{"formula": "SiMe2(NMe2)2 adsorbed on bare Ru(0001)", "case": "coverage 0.99 per nm², intact", "xc": "r2SCAN+rVV10", "adsorbate charge state from Bader charge analysis (net charge, electron gain negative) [e]": 0.05, "work function change upon adsorption [eV]": -2.09}